Calculated properties

crystal, theory, remark, shortest distance to an Co atom at the transition state of the lowest-barrier hop [angstrom], vertical distance above the clean surface's outermost atom at the saddle of the minimum-barrier hop [angstrom], net atomic charge from Bader analysis at the saddle of the easiest hop [e], unsigned Hirshfeld spin moment of the adatom in the transition state for the easiest hop [μ_B]
a single Mo adatom on Co(0001) with Ta in a quarter of its top layer, RPBE, the added element's arrangement is assumed, 2.10, 1.54, 0.14, 0.63